Computed values

Zn/Ta co-substituted rutile TiO2 (2 Zn and 4 Ta per 12 f.u., each replacing one Ti), lowest arrangement found, stress-free, space group Cmmm, the ideal rutile cell's axes a ≤ b, single domain at 0 K and fixed strain by LDA (remark: the same calculation in r2SCAN+rVV10 missed its lab check; undoped rutile TiO2 comes out much too soft) → permittivity between fields of ±1 MV/cm (along b) 101, polarization induced by 1 MV/cm (along b) 8.85 μC/cm², energy density stored at 1 MV/cm (along b) 4.24 J/cm³
rutile-structured TiO2 with 2 scandium substituted for titanium and 1 missing oxygen atom per 24 formula units, minimum-energy configuration among those tried, relaxed to σ = 0, SG P1, ideal rutile axes a ≤ b, one domain, 0 K, constant strain by LDA (remark: the same calculation in r2SCAN+rVV10 missed its lab check; the cell is polar, so this may be a frozen ferroelectric's response; undoped rutile TiO2 comes out much too soft) → permittivity between fields of ±1 MV/cm (along c) 234, polarization induced by 1 MV/cm (along c, in the stiffer sense) 19.06 μC/cm², energy density stored at 1 MV/cm (along c, in the stiffer sense) 8.33 J/cm³, polarization induced by 1 MV/cm (along c, in the softer sense) 22.20 μC/cm², energy density stored at 1 MV/cm (along c, in the softer sense) 9.85 J/cm³
perovskite-phase BaZrO3 with 1 barium substituted for zirconium and 1 oxygen vacancy for every 8 formula units, 0 K clamped monodomain response, lowest-energy atomic arrangement found, zero-stress geometry in P1, axes apc ≤ bpc ≤ cpc by r2SCAN+rVV10 with PBEsol's Born charges and ε∞ (remark: not checked against measurements; seems to include a switch that may be irreversible; the cell is polar, so this may be a frozen ferroelectric's response) → permittivity between fields of ±1 MV/cm (along c) 75.3, polarization induced by 1 MV/cm (along c, in the stiffer sense) 4.32 μC/cm², energy density stored at 1 MV/cm (along c, in the stiffer sense) 2.08 J/cm³, polarization induced by 1 MV/cm (along c, in the softer sense) 8.83 μC/cm², energy density stored at 1 MV/cm (along c, in the softer sense) 2.42 J/cm³
anatase TiO2 with 1 Er for Ti and 1 F for O in 16 formula units, lowest arrangement found, stress-free, space group Pmm2, the ideal anatase cell's axes a ≤ b, single domain at 0 K and fixed strain by LDA (remark: the same calculation in r2SCAN+rVV10 missed its lab check; functionals disagree on whether it's polar; the cell is polar, so this may be a frozen ferroelectric's response) → permittivity between fields of ±1 MV/cm (along b) 74.7, polarization induced by 1 MV/cm (along b) 6.53 μC/cm², energy density stored at 1 MV/cm (along b) 2.71 J/cm³
(110) rs-MgO/rs-ZnO SL, 3 and 1 cation planes in turn, stress-free, space group Pmmm, pseudocubic axes a ≤ b, single domain at 0 K and fixed strain by r2SCAN+rVV10 with PBEsol's Born charges and ε∞ (remark: not checked against measurements; r2SCAN+rVV10 misses the rise in permittivity seen in real (Be,Mg)O films) → permittivity between fields of ±1 MV/cm (normal to the layers) 11.3, polarization induced by 1 MV/cm (normal to the layers) 0.92 μC/cm², energy density stored at 1 MV/cm (normal to the layers) 0.45 J/cm³
perovskite BaZrO3 with 1 Al for Zr and 1 Nb for Zr in 8 formula units, lowest arrangement found, stress-free, space group Pm-3m, pseudocubic axes a ≤ b ≤ c, single domain at 0 K and fixed strain by r2SCAN+rVV10 with PBEsol's Born charges and ε∞ (remark: not checked against measurements) → permittivity between fields of ±1 MV/cm (along c) 61.0, polarization induced by 1 MV/cm (along c) 5.32 μC/cm², energy density stored at 1 MV/cm (along c) 2.52 J/cm³
(111)-stacked superlattice of perovskite-structured BaTiO3 and BaZrO3, 1 and 1 cation planes in turn, stress-free, space group Fm-3m, pseudocubic axes a ≤ b ≤ c, single domain at 0 K and fixed strain by r2SCAN+rVV10 with PBEsol's Born charges and ε∞ (remark: this method missed its lab check) → permittivity between fields of ±1 MV/cm (normal to the layers) 93.5, polarization induced by 1 MV/cm (normal to the layers) 8.19 μC/cm², energy density stored at 1 MV/cm (normal to the layers) 3.95 J/cm³